When the band of the wag of NH2 bonded to Hf (mixed with the rock of NH2 bonded to Hf; one mode per cell) at the reacting site before the step N-H* + N-Hf(NH2)3* → (N)2Hf(NH2)2* + NH3 (earlier: HfCl4 binds at N-H and loses Cl as HCl, then NH3 replaces the grafted group's Cl with NH2, releasing HCl (three times)) on saturated AlN(10-10) with one Al–NH2 bond per topmost Al and one N–H bond per topmost N (0.9 nm² surface cell) is calculated with r²SCAN+rVV10 (remark: less sure, as it couples to atoms that were held), the share of the named motion in the band is 50 %.